Computed values

Formula & Space group & Case & Method & E(2-/3-) - E_VBM [eV] & E_CBM - E(2-/3-) [eV] & E(3-/6-) - E_VBM [eV] & E_CBM - E(3-/6-) [eV] \\
\hline
Bi2TeO6 & P21/c, No. 14 & Vac_Te & hybrid DFT (HSE06) & 2.17 & 2.74 & 2.93 & 1.99 \\